First-principles data

Crystal, Space group, System, Method, WF [eV]
tetragonal DyPt2Ge2(001) surface, P4/nmm, "Pt-terminated, with 2 Ge beneath", DFT (r2SCAN), 4.90
B2 ZrRu, Pm-3m, "(100) surface, ending in half a plane of Ru over Zr", DFT (r2SCAN), 3.34
orthorhombic Hf3Mn2Ga6(011) surface, Pmmn, "Ga-terminated, with Ga and Hf beneath", DFT (r2SCAN), 4.48
orthorhombic HfZr5N3(130) surface, Cmmm, "terminated by 3 Zr, with 3 N beneath", DFT (r2SCAN), 3.39